Simulation summary

Calculations on (H₃O)UO₂(HSeO₃)(SeO₄) [P2₁/c, #14] with r2SCAN+rVV10 yield an effective mass of electrons along the crystallographic b axis of 33 m_0. Calculations on ordered Hf₀.₈Zr₀.₂Zn [P4/mmm, #123] with r²SCAN yield a plasma frequency of 2.41 eV, an RMS Fermi velocity of 4.34 ×10⁵ m/s, an interconnect figure of merit ρλ of 38.4 ×10⁻¹⁶ Ω m², a minimum plasma frequency of 2.28 eV, a Drude plasma energy (maximum over directions) of 2.46 eV and a ρ × λ (best axis) of 37.3 ×10⁻¹⁶ Ω m². Calculations on RbLaNb₂O₇ [P4/mmm, #123] with HSE06 yield a computed smallest valence-to-conduction band separation at the same k-point of 3.34 eV and a computed Eg (with SOC) of 3.08 eV. Calculations on orthorhombic LuAlO₃ with r²SCAN yield an elastic shear modulus of 128 GPa, an elastic modulus of 323 GPa, a lateral contraction ratio ν of 0.26, a calculated density of 8.37 g/cc, a bulk modulus (K) of 221 GPa and an AU of 0.19. Experimentally, LuAlO3 (Pnma) has a density of 8.4 g/cm³ (298 K, Ce-activated). Calculations on NaAuSiH6 [P1] with r2SCAN+rVV10 yield an in-plane electron mass of 0.50 m_0, a density-of-states mass of conduction electrons of 0.81 m_0, a NC (300 K) of 1.8e+19 cm^-3, an energy separation between the two lowest conduction bands of 0.67 eV, an effective mass (holes) of 1.3 m_0 and an in-plane hole effective mass of 2.7 m_0. Calculations on YRh2PdGa4 [R-3m] with r²SCAN yield an Y 4d electron count per atom (filled states) of 2.1, a normalized first moment of the occupied Y 4d projected density of states about EF of -2.22 eV, a Rh 4d electron count per atom (filled states) of 8.4, a normalized first moment of the occupied Rh 4d projected density of states about EF of -2.78 eV, a Pd 4d electron count per atom (filled states) of 9.2 and a normalized first moment of the occupied Pd 4d projected density of states about EF of -4.13 eV. Calculations on Ta8Fe [I4/mmm] with r²SCAN yield a largest sphere-integrated spin magnetic moment of 1.81 μB. Calculations on Ba3Ga(BO3)3 [R-3] with r²SCAN yield an average partial charge on barium by Bader partitioning of 1.62 e, an average partial charge on gallium by Bader partitioning of 2.05 e, an average partial charge on boron by Bader partitioning of 2.39 e and an average partial charge on oxygen by Bader partitioning of -1.56 e.